DFT results

## bare Pd(111) following hydrogen adsorption, 5.1 × 10¹⁴ cm⁻² H added, 0.79 nm² surface cell
r2SCAN+rVV10 results
remark: from a provisional projection; its electronic state is in doubt; r2SCAN+rVV10's magnetism here may be an artefact
mean ICOHP of the intact back bonds to Pd before the modification (surface Pd bonded to 1 H of the added atoms): -0.91 eV
mean ICOHP of the intact back bonds to Pd after the modification (surface Pd bonded to 1 H of the added atoms): -0.84 eV